Simulation summary

BiY₇Se₅ in No. 63
functional: r2SCAN+rVV10
mean Bader basin volume (Y): 18.2 Å³
mean Bader basin volume (Bi): 44.5 Å³
mean Bader basin volume (Se): 31.5 Å³

Au₅Y in No. 8
functional: DFT (r2SCAN)
states at Fermi level with spin-orbit coupling: 0.48 per eV per atom

cobalt hydroxide in No. 12
functional: r2SCAN+U+rVV10
bulk over shear modulus: 1.76
longitudinal sound speed: 5.51 km/s
transverse sound speed: 3.13 km/s
mean sound speed: 3.48 km/s
Debye temperature: 521 K
minimum lattice thermal conductivity: 1.7 W/(m K)

Sr2IrPtSn4 in Amm2
functional: DFT (r2SCAN)
volume: 24.8 Å³/atom

Zr3Ni4Sb4 in I-42m
functional: DFT (r2SCAN)
electrons per atom (filled shells, Sb 5p): 3.7
band centre from the valence band top (filled shells, Sb 5p): -3.02 eV

C20H12Cl2N2 in P-1
functional: r2SCAN+rVV10 shifted to the HSE06 gap
onset of direct absorption at 1 per μm: 3.38 eV
computed onset above band gap: 0.11 eV
onset of direct absorption at 10 per μm: 3.45 eV
direct absorption at 589 nm: 0.00 per μm
efficiency of an ideal solar cell 0.5 μm thick by direct absorption: 1.7 %

Mn2GaAl in P4/mmm
functional: DFT (r2SCAN)
mean Bader charge (Mn): -0.04 e
mean Bader charge (Ga): -0.72 e
mean Bader charge (Al): 0.79 e

CrZnF₅ in No. 14
functional: r2SCAN+U
quadrupole coupling size (Cr): 9.90 MHz
highest NQR line (Cr): 5.03 MHz

Pt₃B₂ in No. 167
functional: DFT (r2SCAN)
nearest neighbours (Pt–B): 2.16 Å

WLuO₄ in No. 13
functional: r2SCAN+U
mean spins with what they induce (W): 1 μB

GaCo₂Pr in No. 10
functional: DFT (r2SCAN)
nearest neighbours (Co–Ga): 2.42 Å
nearest neighbours (Pr–Co): 3.03 Å

Sn₄Pd₄Sc₃ in No. 71
functional: DFT (r2SCAN)
volume: 20.1 Å³/atom